First-principles data

[r2SCAN molecular dynamics] amorphous InGaZnO4 with surface OH, after rearrangement, recoil ejection of Ga from the surface, 16.41 eV Ga recoil perpendicular to and away from the surface, site 1.74 Å below the outermost atom, 4 Ga–O surface bonds, cell area 1.16 nm², 0 K, one run (remark: a learned potential made the glass): peak restoring force on Ga = 5.84 eV/Å, height of the Ga atom above its initial position when the force peaks = 1.42 angstrom, ejection angle from the surface normal as the Ga clears the surface = 12 °, lateral translational energy of Ga upon detachment from the surface = 0.06 eV, slab kinetic energy as the Ga atom clears the surface = 2.16 eV, maximum atomic displacement in the slab as the Ga atom clears the surface = 1.83 angstrom